First-principles data

Formula, Symmetry, Case, Method, Result
C₃NbSi₂, P3m1, -, rVV10, ΔHf 0.5 eV atom⁻¹
HfMo2Se6, P-3m1, -, rev-vdW-DF2, calculated band gap 0.0 eV
Al₂CuPt, P2/m, under biaxial strain of -1.5% in the (001) plane, MACE-MPA-0 (machine-learned potential), volume 14 Å³ per atom
Pt4SiGe3, Pm, +1% biaxial strain in the (010) plane, PW91, calculated band gap 0.0 eV
CoGeNiSi, Pmm2, -, DFT (PBEsol), unit-cell parameter a 2.969 Å; cell parameter along the b axis 3.348 Å; c-axis lattice parameter 4.754 Å; density 7.674 g/cc; mean nearest-neighbour (NN) spacing 2.351 Å; distance from nickel to the closest atom in its first coordination shell 2.374 Å
Hg₄Se₅Zn, R3m, under biaxial strain of -0.5% in the (0001) plane, DFT (PBEsol), perpendicular strain ε⊥ along the (0001) normal 0.434 %
Ga₂LaO₆Y, P3m1, -, MACE-MPA-0 (machine-learned potential), min. optical phonon freq. at Γ (imag. as negative) -28.54 cm⁻¹
K₄Mn₂O₅, P2₁/c, -, PBE+U, magnetic moment 0.7 μ_B/atom
Ag₃InO₂, Cmce, -, DFT (PBEsol), DOS within ~0.4 eV of EF 0.119 states/eV per atom
Nb₃Sn₂Ta₃, Pmm2, "under uniaxial strain of +2% in the [100] direction, other dimensions fixed", DFT (PBEsol), DOS within ~0.2 eV of EF 1.242 states/eV per atom; strain energy Es 6.418 meV atom⁻¹; uniaxial stress σ (positive in tension) 5.342 GPa
CuGaCl4, Cmmm, at 6 GPa, DFT (PBEsol), longest Cu bond length in the first coordination shell 2.342 Å; dilatation ΔV/V -11.05 %
GeSiTaTi, Pmm2, uniaxial [010] strain of -2%, r2SCAN meta-GGA, unit-cell parameter a 3.599 Å; cell parameter along the b axis 7.476 Å; c-axis lattice parameter 4.676 Å; density 8.699 g/cc; mean nearest-neighbour (NN) spacing 2.581 Å; distance from silicon to the closest atom in its first coordination shell 2.538 Å